First-principles data

transition-state theory on RPBE//r2SCAN+rVV10 run on Si(100)-(2×1), with one F on each dimer atom, etch step (*Si)2(*SiF)SnF + HF(g) → (*Si)(*SiF)SnF2 + *SiH (HF breaking the Sn-Si back bond; Sn in place of the reacting Si atom), 1.18 nm² cell (remark: r2SCAN+rVV10 missed its lab check on barriers) finished: log10 of the rate of crossing the barrier in s⁻¹ (from the gas at 1 Torr, per free site, 25 °C) = -18.5, log10 of the rate of crossing the barrier in s⁻¹ (from the gas at 1 Torr, per free site, 250 °C) = -9.3, log10 of the rate of crossing the barrier in s⁻¹ (from the gas at 1 Torr, per free site, 600 °C) = -4.3, log10 of the rate constant of crossing the barrier in s⁻¹ (from the adsorbed state, 25 °C) = -10.8
transition-state theory on r2SCAN+rVV10 run on α-cristobalite SiO2(101) surface with 4.9 single silanols/nm², etch step (*O)2GeF2 + HF(g) → (*O)GeF3 + *OH (HF breaking the Ge-O back bond; once the site has reacted with 1 HF; Ge in place of the reacting Si atom), 1.63 nm² surface cell (remark: this method missed its lab check on barriers) finished: log10 of the rate of crossing the barrier in s⁻¹ (from the gas at 1 Torr, per free site, 250 °C) = 1.1, log10 of the rate of crossing the barrier in s⁻¹ (from the gas at 1 Torr, per free site, 600 °C) = 1.5, log10 of the rate constant of crossing the barrier in s⁻¹ (from the adsorbed state, 25 °C) = -0.2, log10 of the rate constant of crossing the barrier in s⁻¹ (from the adsorbed state, 250 °C) = 5.1, log10 of the rate constant of crossing the barrier in s⁻¹ (from the adsorbed state, 600 °C) = 7.9